First-principles data

Crystal & Symmetry & Case & Functional & Remark & Result \\
\hline
antiperovskite InNSc$_3$ & - & -3% [111] uniaxial strain, lateral dimensions fixed & PBEsol & without LO-TO splitting & highest zone-center phonon 519 cm⁻¹ \\
monoclinic As$_6$Ge$_3$MgZn$_2$ & No. 5 & in the unit cell of Zn$_2$CdGe$_3$As$_6$ & PBEsol & - & density of states within about 0.4 eV of the Fermi level 0.134 states/eV per atom \\
B2 AlRu & No. 221 & strained +4.5% in shear between [001] and [110] & PBEsol & - & lowest optical phonon at the zone centre (negative if imaginary) 292.2 cm⁻¹ \\
orthorhombic MnO & No. 36 & under biaxial strain of -1% in the (001) plane & PBEsol & doubtful: it relaxed to a cell whose proportions differ from the given one's by over 8% & magnetic moment 0.00 μB per atom \\
cubic Li$_2$PtSb & No. 216 & - & PBEsol & - & formation energy -0.68 eV per atom \\
monoclinic Rb$_2$ScSe$_4$Y & No. 10 & - & r²SCAN & - & lattice constant a 7.145 Å; lattice constant b 4.126 Å; lattice constant c 8.270 Å; density 4.415 g/cm³; mean distance to the nearest neighbour 2.945 Å; β of the conventional cell 106.7 ° \\
trigonal InS$_4$Tl$_7$ & No. 156 & - & MS2 & - & hole mass (harmonic mean over directions) 0.502 m_e \\
tetragonal Ir$_2$LaZr$_2$ & No. 139 & at p = 1 GPa & optB88-vdW & - & volume 22.8 Å³ per atom \\